First-principles data

Crystal; Space group; Functional; Remark; Result
LiYPdSn; F-43m; MVS; doubtful: the gap is so narrow that the bands may be inverted; me* 0.48 m_0
MgCd₄S₂Te₃; R3m, no. 160; LDA; -; cell volume per atom 29 Å³/atom
Sr₂CaPd₃Si₆; C2/m, no. 12; HSE06; -; lowest Γ-point phonon frequency excluding acoustic modes (imaginary reported as negative) 69.44 cm^-1
AgH₃NI; P2₁/m, no. 11; GGA-PBEsol; -; cell volume per atom 16 Å³/atom